{"formula": "[Fe(C2H5O7P2)(H2O)4]⁻ in aqueous solution", "case": "octahedral, quintet, ligand bound by 2 phosphoryl O, protonated at alcohol O and phosphoryl O; ligand, in any protonation state: 1-hydroxyethane-1,1-diphosphonate", "xc": "B3LYP-D4/C-PCM with 12 explicit outer waters", "average Fe–O(phosphoryl) bond length [angstrom]": 2.132, "Fe–water bond distance (avg.) [angstrom]": 2.196, "no. of H-bonds donated to outer H₂O": 5, "count of accepted hydrogen bonds from outer-sphere water": 10}